First-principles data

We ran r2SCAN on r2SCAN+rVV10 geometries on an F atom (in F5W; bonded to W; F-W 1.86 Å; one of 4 alike) of the adsorbed product of the step WF6 → WF5* + F* on clean (111) surface of platinum (at a coverage of 0.94/nm²) (remark: the program warned about the relaxation's electronic state; the product may have lower forms) and found that its ground-state partial charge on F from Bader analysis is -0.61 e, its F Bader charge (core-hole state, incl. hole charge) is 0.02 e and its adsorbate Bader electron gain in the core-hole state (overstates charge transfer) is 0.64.
When a surface F atom (bonded to Al, and to Al of the adsorbate; 0.1 Å below the adsorbate-free surface's top heavy atom) beside intact adsorbed AlMe2Cl on AlN(0001) surface with three F atoms per four surface Al atoms (at a coverage of 1.00/nm²) is calculated with r2SCAN on r2SCAN+rVV10 geometries (remark: the slab has an unscreened polarization field; at best metastable, as a reacted form is lower; a bond of the surface opens), the ground-state partial charge on F from Bader analysis is -0.89 e and the F Bader charge (core-hole state, incl. hole charge) is -0.07 e.
When fluorine trapped by the carbon vacancy in vanadium monocarbide (space group Fm-3m) (F adjacent to 6 V and 12 C) is calculated with r2SCAN meta-GGA (remark: run without spin, though r2SCAN would give the crystal moments), the q_Bader(F) is -0.87 e and the F Bader volume is 9.4 Å3.